First-principles data

At the r2SCAN level, WFe4NiAl4 [Pmmn] shows a volume of 11.9 Å³/atom. At the r2SCAN+rVV10 level, MnSnN2 [Pna21] shows a volume of 13.9 Å³/atom. At the r2SCAN level, CaLu3Ni2Ge6 [P6/mmm] shows a volume of 19.1 Å³/atom. According to r2SCAN, TlCaF5 [P4/mmm] has a volume of 12.1 Å³/atom. At the HSEsol level, Rb2PtAs2 [Cmcm] shows a volume of 30.0 Å³/atom. According to r2SCAN+rVV10, Cs4Fe2O3S2 [P-3m1] has a volume of 26.5 Å³/atom. According to PBE, NaBaInP2 [Cmc21] has a volume of 26.4 Å³/atom. According to r2SCAN, MgBeO2 [P-4m2] has a volume of 9.2 Å³/atom.